DFT results

- the reaction H2O* → OH* + H* on Ir(111) precovered with 1.9 (MeCp) per nm², 1.61 nm² cell: harmonic transition-state theory on RPBE//rev-vdW-DF2 decadic logarithm of the forward rate coefficient in s⁻¹ at 200 °C 2.1, decadic logarithm of the forward rate coefficient in s⁻¹ at 300 °C 3.6, decadic logarithm of the forward rate coefficient in s⁻¹ at 400 °C 4.7, 300 °C reverse rate constant per site at unit coverages, log10(k/s⁻¹) 8.5